{"formula": "an O vacancy with added NH near the interface of amorphous HfO2 on amorphous InGa3Zn2O8", "case": "0.7 Å into the amorphous InGa3Zn2O8 from interface 1", "xc": "HISS", "remark": "one site in one model; shallow levels aren't counted; the passivant doesn't stay bonded at the defect; includes a wider rearrangement of the stack", "stable charge state at the VBM of amorphous InGa3Zn2O8 [e]": 4, "stable charge state at the CBM of amorphous InGa3Zn2O8 [e]": 0.00}
{"formula": "O vacancy with added NH near the a-Al2O3/a-InGa3Zn2O8 interface", "case": "0.7 Å into the a-Al2O3 from interface 1", "xc": "TASK", "remark": "one site in one model; shallow levels aren't counted; includes a wider rearrangement of the stack", "stable charge state at the VBM of amorphous InGa3Zn2O8 [e]": 2, "stable charge state at the CBM of amorphous InGa3Zn2O8 [e]": 0.00}